| Compound | Symmetry | Case | Functional | Result |
|---|---|---|---|---|
| WSi4C5 | P3m1 | Ga substituting for Si (site 2 of 4), 1 in 16 | r²SCAN | lattice constant a 3.105 Å; lattice constant c 13.14 Å; mean distance from the doped site to its 4 nearest neighbours 1.991 Å; change in volume per atom 1.083 % |
| Al<sub>3</sub>RuZr<sub>3</sub>Ge<sub>2</sub> | P31m | Si<sub>Ge</sub>, 1 in 6 | HSE06 | density of states within about 0.4 eV of the Fermi level 0.387 states/eV per atom |